First-principles data

T-phase (P42/nmc) Hf0.5Zr0.5O2 (100) film with 8 layers of metal ions and vacuum on both sides, pristine surface, alternating planes of hafnium and zirconium, indexed using lattice parameters 3.6, 3.6 and 5.2 Å by r2SCAN on r2SCAN+rVV10 geometries (remark: not checked against measurements) -> total energy of the corresponding bulk phase relative to the bulk m-phase (P21/c) 113.7 meV per cation
freestanding (011)-oriented HfO2 thin film 8 cation layers thick, cut from the ferroelectric orthorhombic Pca2_1 phase, polar c axis, F⁻ adsorption on the positive face and F-for-O substitution on the negative face, 2 of each per 37 Å² surface cell by r2SCAN+rVV10 (remark: not checked against measurements) -> total energy of the corresponding bulk phase relative to the bulk m-phase (P21/c) 44.8 meV per cation
freestanding (001)-oriented ZrO2 thin film 2 cation layers thick, cut from the ferroelectric orthorhombic Pca2_1 phase, polar along c, 2 O removed from each face per 27 Å² cell and 2 F added per O removed, polarity labels refer to the as-cut slab by r2SCAN on r2SCAN+rVV10 geometries (remark: not checked against measurements) -> total energy of the corresponding bulk phase relative to the bulk m-phase (P21/c) 50.0 meV per cation